We ran RPBE//rev-vdW-DF2 on the reaction Ir(acac)(CO)2* + O* → Ir(CH3C(O)CC(CH3)O)(CO)2* + OH* on Ir(111) precovered with 7.4 O per nm² (1.61 nm² cell, acac: acetylacetonate) (remark: the barrier may be far too high, as the path may not begin at the reactant's lowest pose) and found that its barrier height from the separately adsorbed reactants is 2.82 eV. When the reaction Mo(CH2CHCH2)Cp(CO)2* + H* → Mo(CH2CHCH2)(CO)2* + CpH* on Mo(111) is calculated with optB88-vdW//rev-vdW-DF2 (remark: the same calculation in rev-vdW-DF2 missed its lab check; the path may rise further; the barrier may be far too high, as the path may not begin at the reactant's lowest pose; only an estimate, as no saddle converged), the barrier height from the separately adsorbed reactants is 1.61 eV. We ran RPBE//rev-vdW-DF2 on the reaction Rh(cod)(Cp)* + O* → Rh(Cp)* + cyclo[CH(O)CH2CH2CHCHCH2CH2CH]* on Rh(211) precovered with 7.9 O per nm² (1.78 nm² cell, cod: 1,5-cyclooctadiene) (remark: the surface itself rearranges; the layer rearranges into a higher form than its reference, and a lower one may exist; an adsorbate's ring lies on the surface, and has nearly left its metal; the barrier may be too high, as the path starts above the reactants' lowest state; the barrier may be too low, as DFT didn't follow the whole path; DFT didn't follow the whole path; the top lies below the separated reactants or products) and found that its barrier height from the separately adsorbed reactants is -0.05 eV.